First-principles data

Formula; Symmetry; Case; Theory; Remark; Result
KICl2; C2/c; neutral native potassium interstitial (K_i), pure-element reservoirs, 32-atom supercell; PBEsol; -; formation energy E_f -1.67 eV
TiGeTe6; C2/m; 2D form, 1-layer; rVV10; -; E_form -0.14 eV per atom
InCdTiCl6; P312; (11-20) facet, 9.9 Å thick; r2SCAN; -; conduction band minimum below the vacuum level 4.66 eV
SnPt3Se8; P-3m1; neutral antisite platinum on the selenium sublattice (Pt_Se) (site 1 of 4), pure-element reservoirs, 36-atom supercell; rVV10; -; formation energy E_f 0.99 eV
Mg3CuAl3Ge2; P31m; bismuth at the germanium position (Bi_Ge), 1 out of 6; PET-OMat-S (machine-learned potential); -; ΔE_sub 0.98 eV
Rb3NbSeSTe2; Cm; -; LDA; -; E_form -0.98 eV per atom
Rb2MgI4; I4/mmm; -; r2SCAN; doubtful: two programs disagree under PBEsol; hole conductivity effective mass (directional harmonic mean) 1.459 m_e
SrBiAs; C2/c; K substituting for Sr, 1 in 10; PET-OMat-S (machine-learned potential); -; ΔE_sub 1.41 eV